Computed values

clean (111) surface of silver with adsorbed N,N-dimethyltrimethylsilylamine, adsorbed without dissociation, 0.87/nm²; r2SCAN+rVV10; shortest bond from adsorbate N to surface Ag 2.71 Å; largest change in Si-N bond length on adsorption 0.045 Å; largest change in C-N bond length on adsorption 0.019 Å